Computed values

compound	space group	case	functional	remark	result
monoclinic AlY₂Si₂	#12	point defect Y_Al (q = 0), under +1.5% of biaxial strain in the (001) plane, 35-atom cell	r2SCAN meta-GGA	-	density of states within about 0.4 eV of the Fermi level 0.414 states/eV per atom
cubic La₄Sb₃	#220	point defect V_La (q = 0), 28-atom cell	r2SCAN meta-GGA	doubtful	density of states within about 0.4 eV of the Fermi level 0.836 states/eV per atom
WMo3N4	P3m1	O substituting for N (site 8 of 8), 4.17% O	DFT-LDA	-	density of states within about 0.4 eV of the Fermi level 0.414 states/eV per atom
orthorhombic NiB	#62	-	GGA-PBEsol	-	density of states within about 0.4 eV of the Fermi level 0.407 states/eV per atom
monoclinic NiMnCu₂As₂	#11	point defect Sb_As (9-fold site), 25% Sb	revTPSS	-	density of states within about 0.4 eV of the Fermi level 0.493 states/eV per atom; spin polarisation near the Fermi level -4.18 %; net spin moment of the cell 7.069 μB; largest spin moment on one atom 3.615 μB
hexagonal Re₂N	#194	point defect C_N, 1 in 8	GGA-PBE	-	density of states within about 0.4 eV of the Fermi level 0.358 states/eV per atom
vulcanite (CuTe)	-	point defect Oᵢ (q = 0), 32-atom cell	PBE+D3(BJ)	-	density of states within about 0.4 eV of the Fermi level 0.369 states/eV per atom
rhombohedral Zr₂Hf₂C₃	#160	point defect V_Hf (q = 0) (site 1 of 2), 28-atom cell	WC	-	density of states within about 0.4 eV of the Fermi level 0.519 states/eV per atom
cubic Hg₂Cs	#227	-	SCAN	doubtful	density of states within about 0.4 eV of the Fermi level 0.684 states/eV per atom
hexagonal Pt₆SiGe₂	#174	-	r2SCAN meta-GGA	-	density of states within about 0.4 eV of the Fermi level 0.211 states/eV per atom
monoclinic Al₇Cu	#12	under -3.6% of biaxial strain in the (001) plane ({111} on the underlying cubic axes)	GGA-PBEsol	-	density of states within about 0.4 eV of the Fermi level 0.354 states/eV per atom
monoclinic Ni₁₂PtPd₂	#12	-	DFT-LDA	-	density of states within about 0.4 eV of the Fermi level 1.637 states/eV per atom; spin polarisation near the Fermi level -59.45 %; largest spin moment on one atom 0.705 μB
orthorhombic Hf₃P₂	#62	point defect Nb_Hf (site 1 of 3), 1 in 24	GGA-PBEsol	-	density of states within about 0.4 eV of the Fermi level 0.459 states/eV per atom
Pd2Si	P31m	-	DFT-LDA	-	density of states within about 0.4 eV of the Fermi level 0.199 states/eV per atom
orthorhombic PtNiCo₂Nb₂Si₄	#21	-	GGA-PBEsol	-	density of states within about 0.4 eV of the Fermi level 0.610 states/eV per atom; spin polarisation near the Fermi level 1.28 %; largest spin moment on one atom 0.212 μB; energy of mixing from NbCoNiSi2 and NbCoPtSi2 in the I-4m2 structure -2.612 meV/atom
orthorhombic TiLaSi₂	#26	point defect Nb_Ti, 25% Nb	GGA-PBEsol	-	density of states within about 0.4 eV of the Fermi level 0.697 states/eV per atom